Computed values

Formula & Symmetry & Functional & Result \\
\hline
ordered Mg$_{0.5}$Zn$_{0.5}$In$_{2}$O$_{4}$ & F$\bar{4}$3m, no. 216 & PBEsol & formation energy -1.78 eV per atom \\
LaFe$_{8}$Si$_{5}$ & I4/mcm, no. 140 & PBE & volume 12.8 Å³ per atom \\